first intermediate on the reaction profile for Si-Ge bond breaking in water with HF as the etchant (SiGe represented by the SiH(GeH₃)(OH)-GeH₃ cluster), 3 further explicit waters, etchant at 1 mol/L, associative path; at this point: adduct by B3LYP-D4/C-PCM -> length of the Si–Ge bond to the leaving group 2.544 Å, new Si–F bond length 1.788 Å, ∠(new ligand–central atom–leaving group) 177 °
otherwise clean Si(001)-2×1 with one Ga atom substituted at the nearest equivalent top-layer site that is not bonded to the site, reaction H* + H* → H2(g) (recombinative desorption) at the two atoms of one dimer (Si-H and Si-H), surface supercell of 2.36 nm² by RPBE//r2SCAN+rVV10 (remark: r2SCAN+rVV10 missed its lab check on barriers) -> reaction barrier 2.41 eV, energy barrier of the reverse surface reaction, from adsorbed products 0.70 eV
gas-phase dissociative electron attachment e⁻ + RhCp(C4H6) → Rh(C4H6)⁻ + Cp, ligand: butadiene by r2SCAN-D4//ωB97X-D3(BJ) (remark: not checked against measurements; a ground state's spin is unsure) -> thermochemical threshold Eth(0 K) 3.88 eV
gaseous Ge(NMe2)3⁺, singlet, cation of: tris(dimethylamido)germanium by ωB97X-D3(BJ) -> Hirshfeld partial charge on germanium 0.67 e, Hirshfeld charge q(NMe2) of each dimethylamido ligand 0.11 e
H interstitial defect in amorphous Ga₂O₃, charge -1, H coordinated to Ga at 1.57 Å, nearest-neighbour O of H at 2.48 Å by r2SCAN (remark: a learned potential made the glass; this method's wavenumbers just missed their lab check) -> maximum harmonic vibrational wavenumber of H 1886 cm-1, Bader charge of H -0.40 e
AlNi [Pm-3m, no. 221], free-standing (110) nanofilm (thickness 1.42 nm), 7 monolayers by PBEsol on rescaled r2SCAN geometries (remark: not checked against measurements) -> energy per atom relative to the bulk crystal at 0 K 0.188 eV atom⁻¹, effective surface energy γ_eff at 0 K (excess energy per nominal area) 1.82 J/m^2
isolated neutral Al–Sr diatomic system, μ < 0 if Sr is δ−, lowest-energy electronic solution found by scalar-relativistic r2SCAN -> dipole moment at R = 0.5 Å 2.79 D, dipole moment at R = 0.6 Å 3.59 D, dipole moment at R = 0.7 Å 3.92 D, dipole moment at R = 0.8 Å 5.11 D, dipole moment at R = 0.9 Å 4.92 D, dipole moment at R = 1 Å 5.09 D
amorphous Al2O3 with 7.2 OH per nm², reaction O-[C3H9Si]* + MoOCl4 → O-MoCl4(O[C3H9Si])* at a full inhibitor layer of (dimethylamino)trimethylsilane (bound by SiMe3(NMe2) + H* → SiC3H9* + C2H7N; 2.7 per nm²), 1.11 nm² cell by optB88-vdW//r2SCAN+rVV10 (remark: not checked against measurements; an unconfirmed saddle; one patch of a glass that a learned potential made; the slab has a lower form) -> transition-state energy referenced to the reactants at infinite separation 0.73 eV, activation barrier from the adsorbed state 1.65 eV
the gas-phase abstraction PtF6 + H → PtF5 + HF by CCSD(T)//ωB97X-D3(BJ) (remark: the same calculation in ωB97M-V missed its lab check on transition metals' reaction enthalpies; strong spin-orbit coupling is left out) -> enthalpy of reaction at 298 K -388.8 kJ mol⁻¹
surface-hydroxylated m-HfO₂(-111) (2.3 OH_t and 2.3 OH_br per nm²), surface Hf atom (bonded to 6 O and H, and to C of the adsorbate; 1.5 Å below the adsorbate-free surface's top heavy atom; one of 2 alike) beside intact adsorbed AlMe3, adsorption density 0.76 nm⁻² by HSE06 ΔSCF on r2SCAN+rVV10 geometries (remark: its lab check passed, but had no case like this; less sure for a transition metal in a compound) -> Hf 4f7/2 BE shift from the substrate signal 0.03 eV
nitrided-SiO₂/Si(001), Si dangling bond (backed by three Si, a centre of the Pb family) near the interface, 1.0 Å from interface 1 on the Si side by HSE06 (remark: one site in one model; shallow levels aren't counted) -> equilibrium trap charge state with EF at Ev of Si 0.00 e, q at EF = E_CBM of Si -1 e
bare Ru(0001), surface Ru atom (bonded to 9 Ru, and to I and Hf of the adsorbate; 0.1 Å above the adsorbate-free surface's top heavy atom; one of 2 alike) beside intact adsorbed HfI4, coverage 0.99 per nm² by r2SCAN ΔSCF on r2SCAN+rVV10 geometries (remark: its lab check passed, but had no case like this; partly dissociated, with a bond stretched by over 18%) -> Ru 3d5/2 binding energy (referenced to the Fermi level, calibrated to one measured line) 279.63 eV, Ru 3d5/2 BE shift from the substrate signal -0.36 eV, initial-state part of BE(Ru 3d5/2) − BE(substrate Ru 3d5/2) -0.35 eV, relaxation contribution to the Ru 3d5/2 chemical shift with respect to the substrate peak -0.01 eV
AlTi [P4/mmm, no. 123], free-standing [001] NW (diameter 0.63 nm), indices of the four-atom cell, 8 atoms per repeat, as Al4Ti4, 300 K, current along the wire by PBEsol on rescaled r2SCAN geometries (remark: not checked against measurements) -> ballistic Landauer conductance 2.76 G₀, ballistic conductance per unit cross-sectional area 0.683 ×10¹⁵ S/m², conductance per unit cross section relative to bulk in the ballistic limit 0.921, fraction of bulk conductivity at the same constant scattering time 0.750, majority-spin fraction of the ballistic conductance 54 %
aqueous cleavage of the B-N bond of B(OH)2-NHB(NH2)2 (a cluster model of boron nitride) by water, 3 additional explicit water molecules, pure water, associative mechanism by ωB97M-V/SMD//B3LYP-D4 (remark: this method missed its lab check) -> gas-phase electronic contribution to ΔG‡ at 25 °C 33.9 kJ mol⁻¹, continuum solvation contribution to the Gibbs energy of activation at 25 °C 11.8 kJ mol⁻¹, ZPE contribution to ΔG‡ at 25 °C -4.9 kJ mol⁻¹, thermal enthalpy contribution to the Gibbs free energy of activation at 25 °C -6.0 kJ mol⁻¹, entropic component of the activation free energy (−TΔS, 25 °C) 56.0 kJ mol⁻¹
near-interface oxygen vacancy in a-Al₂O₃/a-In₃GaZn₂O₈, 2.6 Å into the amorphous In3GaZn2O8 from interface 1, total charge 0, reaction: the O vacancy + H2 → 2 H on its cations by r2SCAN+rVV10 (remark: one path at one site in one model; the reactants have a lower arrangement; not checked against measurements) -> ΔEIS vs. neutral site + H₂(g) 1.15 eV
dissociation of aqueous [Hf(OH)₄(H₂O)₂] into H⁺ and [Hf(OH)₅(H₂O)]⁻ by PBE0-D3(BJ)/SMD//B3LYP-D4 with 12 explicit outer waters (remark: the same calculation in ωB97M-V/SMD missed its lab check; the method's mean absolute error on like measurements is 2.2 log units) -> dissociation constant (pKa, 25 °C) 6.7
gas-phase dissociation Si(iPr)Cl2 → SiCl2 + iPr by B2GP-PLYP-D3(BJ)//ωB97X-D3(BJ) (remark: not checked against measurements) -> D_0 1.79 eV
amorphous phase of HfSiO₄, one Ne atom, guest stationary in the most stable position of one cell, its centre 3.07 Å from the nearest atom of the empty glass, nearest guest–host pair Ne–O at 3.09 Å by r2SCAN+rVV10 (remark: a learned potential made the glass) -> Bader charge on Ne -0.02 e, maximum host-atom displacement 0.02 Å, strain energy of the glass network 0.00 eV
P at the Σ3 (111)[1-10] symmetric tilt grain boundary (coherent twin) in fcc Ir, substituting for Ir, 5.21 solute atoms per nm² by r2SCAN + Landauer transport (remark: this method missed its lab check on pure metals' clean boundaries; may not be converged) -> impurity-induced excess boundary resistance (resistance × area) 0.478 fΩ m², area-specific resistance 0.576 fΩ m², average electron reflection coefficient 52.2 %, Landauer conductance per unit cross-sectional area 0.9060 ×10¹⁵ S/m²
InGaZnO₄ (amorphous), O atom (neighbours Ga at 2.04 Å (which has 5 O), In at 2.08 Å (5 O), In at 2.09 Å (5 O), Zn at 2.26 Å (5 O); 2.48 Å from the defect) at interstitial H (charge -1; as H on metal; nearest metals Zn at 1.6 Å, Ga at 1.8 Å, Ga at 2.7 Å, In at 3.1 Å and Ga at 3.3 Å) by r2SCAN (remark: such values missed their lab check; a learned potential made the glass; usually not the lowest form at this charge) -> ¹⁷O NMR quadrupolar coupling parameter C_Q 3.79 MHz, quadrupole asymmetry parameter η 0.08
isolated neutral He–Ti diatomic system, lowest-energy electronic solution found by scalar-relativistic r2SCAN -> gap from the lowest to the next electron configuration found with the atoms 0.1 Å apart 0.95 eV, gap from the lowest to the next electron configuration found with the atoms 0.125 Å apart 0.71 eV, gap from the lowest to the next electron configuration found with the atoms 0.15 Å apart 0.64 eV, gap from the lowest to the next electron configuration found with the atoms 0.2 Å apart 0.64 eV, gap from the lowest to the next electron configuration found with the atoms 0.25 Å apart 0.41 eV, gap from the lowest to the next electron configuration found with the atoms 0.3 Å apart 0.13 eV
CH₂C(CH)O* dissociation to CH₂C(C)O* + H* at the (111) surface of platinum by harmonic transition-state theory on r2SCAN+rVV10//rev-vdW-DF2 (remark: the same calculation in rev-vdW-DF2 missed its lab check on barriers) -> lg(k_fwd/s⁻¹) at 200 °C 10.0, lg(k_fwd/s⁻¹) at 300 °C 10.5, lg(k_fwd/s⁻¹) at 400 °C 11.0, log10 of the reverse rate coefficient in s⁻¹ per surface site at 300 °C, for unit coverages of the reacting species 7.7
GaF₃ adsorbate on the (101) surface of α-cristobalite SiO₂ with a single silanol coverage of 4.9 per nm², adsorbed as the whole molecule, 0.61 per square nanometre by rev-vdW-DF2//r2SCAN+rVV10 (remark: the same calculation in r2SCAN+rVV10 missed its lab check) -> E_ads (negative for stable adsorption) -1.46 eV
XeF₂/wz-ZnO(10-10), hydroxylated (terminal OH: 3.0 nm⁻², bridging OH: 3.0 nm⁻², H₂O: 3.0 nm⁻²), coverage 0.75 per nm², reacted: split into Xe (unbound) and 2 × F (on Zn), 2 Xe-F bonds opened by ωB97M-V//r2SCAN+rVV10 (remark: not checked against measurements; other products may be lower) -> energy of reactive adsorption from the gas phase, negative for exothermic adsorption -2.16 eV
diamond cubic Si [Fd-3m, no. 227], C interstitial complexed with a substitutional N dopant, charge -1, atom: C with 4 Si at 1.94 to 2.00 Å, part of the defect by HSE06 ΔSCF on r2SCAN geometries (remark: such values missed their lab check; one k-point can split like atoms by about 0.3 eV) -> C 1s core-level shift with respect to C_Si in the 0 charge state -0.82 eV
CH₃COH adsorbate on Rh(111) by rev-vdW-DF2 (remark: this method missed its lab check) -> formation energy relative to CH₄(g), H₂O(g) and H₂(g) 1.50 eV
B20 CoSi, substitutional Ge impurity at the Co site by r2SCAN (remark: not checked against measurements) -> P_min, lowest principal value of the elastic dipole tensor Pij (P > 0 for expansion) 11.8 eV, intermediate principal elastic dipole component (sign convention: positive = expansive) 11.8 eV, highest principal component of the elastic dipole tensor, P_max (positive for expansion of the host) 15.4 eV
gaseous Te(tBu)F⁺, doublet, cation of: (tert-butyl)fluorotellurium by ωB97X-D3(BJ) -> tellurium–carbon distance (centre to ligand) 2.132 Å, Te–F separation 1.857 Å, C-Te-F bond angle 96 °
cleavage of the Si–Si bond in the Si cluster model Si(OH)₃-SiH₃ by NH₃ in water, 1 M etchant, 3 more waters treated explicitly, associative channel by LC-ωPBE-D3(BJ)/SMD//B3LYP-D4 (remark: this method missed its lab check) -> overall free-energy barrier ΔG‡ (25 °C, largest climb from the reactants or any earlier minimum) 112.9 kJ mol⁻¹, log10 k (Eyring, per bond, k in s⁻¹, 25 °C, 1 M etchant) -7.0
the reaction CCO* → C2* + O* on Mo(111) by rev-vdW-DF2 -> length of the breaking C-O bond in the transition state 1.70 Å, magnitude of the imaginary vibrational wavenumber at the saddle point, slab kept rigid 443 cm-1, q_ads(TS), net Bader charge -2.18 e, E_ZPE(TS) − E_ZPE(IS) -0.05 eV
In₂O₃ (amorphous), O atom (bonded to 3 In; 3.12 Å from the defect) at an O vacancy (charge +2; the missing O was bonded to 4 In; nearest metals In at 2.2 Å, In at 2.3 Å, In at 2.3 Å, In at 2.7 Å and In at 3.6 Å) by LAK on r2SCAN geometries (remark: such values missed their lab check; a learned potential made the glass; includes a lasting rearrangement of the glass) -> ¹⁷O NMR quadrupolar coupling parameter C_Q 4.37 MHz
indium zinc oxide (amorphous, 1 In per 5 Zn), O atom (bonded to 3 Zn; to 4 Zn without the defect; 1.54 Å from the defect) at interstitial H (charge +1; as a hydroxyl; nearest metals Zn at 2.4 Å, Zn at 2.4 Å, Zn at 2.4 Å, Zn at 2.5 Å and Zn at 2.5 Å) by HSE06 on r2SCAN geometries (remark: such values missed their lab check; a learned potential made the glass) -> ¹⁷O NMR quadrupolar coupling parameter C_Q -2.52 MHz